Simulation summary

Within HSE06, Na2La4Ta2S11O (#1) (3 GPa) is found to have a calculated lowest direct bandgap of 2.338 eV.

γ-InSe (+3% uniaxial strain parallel to [1-100]) was studied in B3LYP, where its calculated lowest direct bandgap equals 1.075 eV. In experiments on unstrained InSe (rhombohedral, R3m), the smallest direct gap is 1.35 eV.